Computed values

HSE06 (partly with r2SCAN force constants) + T-matrix and Boltzmann transport run on diamond-cubic Ge (space group Fd-3m, no. 227), Nb at a substitutional site, neutral, 1 unpaired electron, Nb relaxed off the site, like an interstitial beside a vacancy, 1e20 defects/cm³ (remark: the same calculation in r2SCAN missed its lab check; leaves out scattering by the defect's spin or reorientation; rough, as its electronic state depends on the k-points) finished: mean phonon-defect scattering rate from the force-constant change alone (0.5 THz) = 0.085 ns⁻¹, mean phonon-defect scattering rate from the force-constant change alone (1 THz) = 1.6 ns⁻¹, mean phonon-defect scattering rate from the force-constant change alone (1.5 THz) = 17 ns⁻¹, mean phonon-defect scattering rate from the force-constant change alone (2 THz) = 88 ns⁻¹, mean phonon-defect scattering rate from the force-constant change alone (3 THz) = 140 ns⁻¹, mean phonon-defect scattering rate from the force-constant change alone (4 THz) = 150 ns⁻¹
DFT (r2SCAN) run on hexagonal hafnium boride (HfB2) (space group P6/mmm, no. 191), AlB2-type structure, in tension along [2-1-10], other stresses relaxed finished: strain energy (at 1% tensile strain) = 1.8 meV/atom, strain energy (at 2.5% tensile strain) = 10.7 meV/atom, strain energy (at 5% tensile strain) = 40.6 meV/atom, strain energy (at 7.5% tensile strain) = 86.7 meV/atom, strain energy (at 10% tensile strain) = 145.8 meV/atom
r2SCAN+rVV10 run on a free-standing (101) film of 8 cation layers cut from polar orthorhombic (Pca21) ZrO2, polar axis c, with 1 × (F⁻ added on the positive face and H⁺ added on the negative face) per 37 Å² cell (remark: not checked against measurements; the bare film is only metastable; sensitive to the arrangement of H) finished: change in ionisation energy from the bare film (from the bulk band edge, mean of both faces) = -0.26 eV
RPBE//r2SCAN+rVV10 run on Si(100)-(2×1), with one Br on each dimer atom, etch step (*Si)2(*SiBr)SiBr + HF(g) → (*Si)2SiBrF + *SiHBr (HF breaking the Si-Si dimer bond), 1.18 nm² cell (remark: not checked against measurements) finished: adsorption energy before reaction (negative if bound) = 0.33 eV, reaction energy (from the separated reactants to the product) = 0.57 eV
rev-vdW-DF2 run on the reaction RuCp2* → Ru(Cp)* + (Cp)* on Ru(0001) (remark: this method missed its lab check; the saddle is mainly another motion than the bond's breaking) finished: energy of the transition state relative to the gas-phase reactant = 0.08 eV
DFT (r2SCAN) run on cubic beryllium selenide (BeSe) (space group F-43m, no. 216), in shear on (111) along [11-2], other stresses relaxed finished: distance between the Be-Se neighbours that the load stretches most (at 0% shear strain) = 2.238 Å, distance between the Be-Se neighbours that the load stretches most (at 1.4% shear strain) = 2.238 Å, distance between the Be-Se neighbours that the load stretches most (at 3.5% shear strain) = 2.239 Å, distance between the Be-Se neighbours that the load stretches most (at 7% shear strain) = 2.243 Å, distance between the Be-Se neighbours that the load stretches most (at 10.5% shear strain) = 2.250 Å, distance between the Be-Se neighbours that the load stretches most (at 14% shear strain) = 2.258 Å
DFT (r2SCAN) run on tetragonal In (space group I4/mmm, no. 139), body-centred tetragonal structure, in shear on (011) along [11-1], other stresses relaxed (remark: in r2SCAN the structure is unstable, or nearly so, even before it's strained) finished: shortest In-In distance (among the unstrained crystal's neighbours, at the highest stress) = 3.27 Å, longest In-In distance (among the unstrained crystal's neighbours, at the highest stress) = 3.38 Å
optB88-vdW on rev-vdW-DF2 geometries run on (0001) face of bare titanium, ordered monolayer of the carboxylic acid C5H10O2 (R-COOH → RCOO* + ½ H2, R = butyl), 5.39 molecules per nm², 2 per cell (remark: not checked against measurements; r2SCAN+rVV10's magnetism here may be an artefact; a carboxylate has bent over, and binds through its carbon too; without spin, though the layer may be magnetic) finished: reaction energy per molecule (from the uncoated surface and the gas, negative if favourable) = -5.02 eV
PBE0-D3(BJ)/SMD//B3LYP-D4 run on aqueous-phase scission of the silicon–germanium bond in SiH(GeH3)(OH)-GeH3 (a molecular model for SiGe) by the NH2O⁻ ion, 3 further explicit waters, etchant at 1 mol/L, associative path (remark: this method missed its lab check; ωB97M-V's barriers for Ge and SiGe are far above those from measured etch rates) finished: Gibbs energy barrier at 25 °C (largest rise from the reactants or any minimum reached first) = 42.8 kJ/mol, log10 of the Eyring rate per bond in s⁻¹ (25 °C, 1 mol/L of etchant) = 5.3
HSE06 ΔSCF on r2SCAN+rVV10 geometries run on amorphous HfO2 with 6.7 F atoms/nm², Xe atom (no bond to the surface) of reacted XeF2 (split into Xe (with no bond to the surface) and 2 × F (on Hf)), coverage 0.84 per nm² (remark: not checked against measurements; one small patch, and a learned potential made the glass; the surface is metastable, as it has a lower form; other products may be lower) finished: core-level Xe 3d5/2 binding-energy shift (relative to Xe bonded to 2 F in gaseous XeF2) = -4.69 eV
r2SCAN on r2SCAN+rVV10 geometries run on clean (111) surface of rhodium, surface Rh atom (bonded to H and 9 Rh; level with the adsorbate-free surface's top heavy atom; one of 2 alike) beside reacted SiHCl3 (split into Cl2Si (on Rh), H (on Rh) and Cl (on Rh)), coverage 1.01 per nm² (remark: other products may be lower) finished: Bader charge of Rh (ground state) = 0.01 e, Bader charge of Rh (with the core hole, counting its charge) = -0.11 e, range of the initial-state Rh 3d5/2 shifts over the like atoms (highest less lowest) = 0.09 eV
G₀W₀@r2SCAN + r2SCAN relaxation energies run on cubic ordered In0.25Al0.75P (space group P-43m, no. 215), substitutional Rh impurity at the Al site, an ordered alloy (remark: less sure for a partly filled d or f shell; the host's gap may be too narrow; not converged with the cell's size; not checked against measurements) finished: transition level above valence band (0/-1) = 1.71 eV